First-principles data

Within r2SCAN, NbMoPd (P4/nmm) (-1% biaxial strain in the (001) plane) is found to have a lowest optical-branch frequency at the BZ center (negative for an imaginary mode) of 105.6 cm⁻¹.

GeSn2 (P3m1) (+4.5% uniaxial strain along [0001]) was studied in PBEsol, where its average volume per atom equals 31.5 Å³/atom.